We ran CCSD(T)//ωB97X-D3(BJ) on the gas-phase dissociation SiMe(OMe)3 → SiMe(OMe)2 + OCH3 (remark: not checked against measurements) and found that its BDE(0 K) is 5.34 eV. When gaseous Rh(CO)3 (name: tricarbonylrhodium) is calculated with binary-encounter-Bethe (BEB) theory on Hartree-Fock orbitals with an ωB97M-V threshold (remark: not checked against measurements; Hartree-Fock's electronic state may differ from DFT's), the total electron-impact ionization cross section at 50 eV is 11.2 Å², the total electron-impact ionization cross section at 70 eV is 12.5 Å², the total electron-impact ionization cross section at 100 eV is 12.8 Å², the total electron-impact ionization cross section at 200 eV is 11.0 Å², the total electron-impact ionization cross section at 500 eV is 6.91 Å² and the total electron-impact ionization cross section at 1000 eV is 4.30 Å².